We ran RPBE//r²SCAN+rVV10 on the ligand transfer F* + HBr → Br* + HF, which hands Br to a top Zr atom (originally bonded to 5 F and 3 O) on fluorinated monoclinic ZrO2(-111), with 18.0 F per nm² (1.33 nm² cell) (remark: not checked against measurements; the ligand ends on another atom; the starting site has a lower form; the surface is metastable, as it has a lower form) and found that its reaction energy from the most stable bound state found to the separated products is 0.14 eV. We ran HSE06 on B on Si's site next to interstitial Li in alpha-quartz SiO2 (P3221) (in its lowest form at each charge) (remark: not checked against measurements) and found that its formation energy change ΔE_form of the defect in charge state 0 for a -1.5% hydrostatic change in cell volume is -34 meV, its formation energy change ΔE_form of the defect in charge state 0 for a +1.5% hydrostatic change in cell volume is 34 meV, its E_form(ε_biax = -2%) − E_form(ε_biax = 0), (001) plane, q = 0 is -54 meV, its E_form(ε_biax = +2%) − E_form(ε_biax = 0), (001) plane, q = 0 is 56 meV, its strain-induced shift in formation energy for the lowest-energy defect orientation, uniaxial stress along [100], -1% strain, q = 0 is -18 meV and its strain-induced shift in formation energy for the lowest-energy defect orientation, uniaxial stress along [100], +1% strain, q = 0 is 3 meV. When a Mn adatom on Mo(110) (no chemical reaction with the support) is calculated with PBEsol (remark: the same calculation in r2SCAN+rVV10 missed its lab check), the adatom adsorption energy vs. free atom, sign chosen so that positive means bound is 3.70 eV. We ran optB86b-vdW on r²SCAN geometries on Mn on Ru's site in Ru2Al3 (I4/mmm) (rich limits set by the pure elements or spontaneous vacancies, ignoring other compounds) (remark: not checked against measurements) and found that its heat of solution of bulk manganese at the Ru-rich limit is 1.13 eV and its heat of solution of bulk manganese at the Al-rich limit is -0.54 eV. We ran r²SCAN with a full core hole on an O atom (neighbours Ga at 1.99 Å (which has 5 O), In at 2.15 Å (5 O), In at 2.18 Å (6 O), In at 2.45 Å (5 O); 2.8 Å from the defect) at an O vacancy (charge +2; the missing O was bonded to 3 In; nearest metals In at 2.7 Å, In at 2.7 Å, Ga at 2.8 Å, In at 2.9 Å and In at 3.2 Å) in a-In-Ga-O (cation ratio In:Ga = 1:1) (broadened by 1 eV, energy scale aligned to the experimental peak of ZnO) (remark: such values missed their lab check; a learned potential made the glass) and found that its O K-edge absorption threshold (taken at a cross-section of 0.25 Mb) is 531.61 eV, its centre of gravity of the oxygen K-edge X-ray absorption spectrum over 528–548 eV is 538.44 eV, its O K-edge XANES peak energy (peak 1 of 3) is 533.5 eV, its absorption peak position E_peak at the O K edge (peak 2 of 3) is 538.7 eV and its energy of the 3rd of 3 peaks in the O K-edge XAS spectrum is 541.7 eV. When magnesium and hafnium co-doped Al0.75Sc0.25N, rocksalt phase, at 2.08% and 2.08% of the cation sites, respectively (cell and ions relaxed to zero stress, single Al34Sc12HfMgN48 SQS cell) is calculated with r²SCAN+rVV10, the average volume per cation is 18.38 Å^3. We ran PW6B95-D3(BJ)//ωB97X-D3(BJ) on the protolytic elimination of HCl from MoCl4 + CH3SH to form Mo(CH3S)Cl3 in the gas phase (remark: the same calculation in ωB97M-V missed its lab check on activation energies) and found that its enthalpy barrier at 298 K with respect to the free reactants on the triplet potential energy surface is 20.4 kJ/mol. When an ordered monolayer of the amine C6H7N (R-NH2 → RNH2*, R = phenyl) on adsorbate-free θ-phase TaN(0001) with Ta as the top layer (4.48 molecules per square nanometre, with 2 in the computational cell) is calculated with r²SCAN+rVV10 on rev-vdW-DF2 geometries (remark: this kind of calculation missed its lab check; such changes were mostly too negative; a ring has leant over, and binds through its carbons), the ΔΦ is -2.51 eV.